Calculated properties

When LaTaO4 (I41/amd) is calculated with hybrid DFT (HSE06), the computed band gap is 6.1 eV. We ran SevenNet-0 (machine-learned potential) on NiSi2Ti (Pmn2_1) and found that its volume is 13 Å³/atom. We ran hybrid DFT (HSE06) on Ge3SSe2Te3 (P3m1) and found that its density of states within about 0.2 eV of the Fermi level is 0.447 states/eV per atom. We ran hybrid DFT (HSE06) on GeLaNi (P6_3/mmc) (remark: doubtful: it includes the strain energy of another functional's geometry) and found that its energy of formation is -0.8 eV/atom. When Ta2Ni3 (P4/nmm) (+1% biaxial strain in the (001) plane) is calculated with SevenNet-l3i5 (machine-learned potential), the volume is 14 Å³/atom. We ran PBEsol+DMFT on Co2Cu3NiSn2 (Pm) (+0.5% uniaxial strain along [001]) and found that its largest lasting moment of a d shell in the paramagnet is 0.617 μB, its largest instantaneous moment of a d shell is 1.491 μB and its mass enhancement of the quasiparticles is 1.745. When NS2 (Im-3) is calculated with BEEF-vdW, the shear modulus (Hill average) is 3.06 GPa, the Young's modulus (Hill average) is 7.76 GPa, the elastic constant C11 is 11.61 GPa, the elastic constant C12 is 2.58 GPa and the elastic constant C44 is 2.34 GPa. When PbSe3SnZn (P2_1/m) is calculated with hybrid DFT (HSE06), the energy of formation is -0.6 eV/atom. When AgGe2Pd8 (C2/m) is calculated with MACE-MPA-0 (machine-learned potential) (remark: without LO-TO splitting), the top optical phonon is 225 cm-1. We ran DFT (PBEsol) on Cd4SnTe5 (Imm2) and found that its mean electron mass is 0.49 m_e. When SSe9Sn3Zr2 (P3m1) is calculated with hybrid DFT (HSE06), the computed smallest direct gap is 1.569 eV. When Pt2PbSi2 (P63/mmc) is calculated with HSE03+SOC, the density of states within about 0.2 eV of the Fermi level is 0.269 states/eV per atom.